[r2SCAN] Si2CN4 (Aea2), iridium dopant on a silicon site (IrSi): Bader charge of the Ir atom (defect charge -4) = 0.56 e
[r2SCAN] A-La2O3, iridium dopant on a lanthanum site (IrLa): Bader charge of the Ir atom (defect charge -2) = 0.46 e, Bader charge of the Ir atom (defect charge -4) = -0.43 e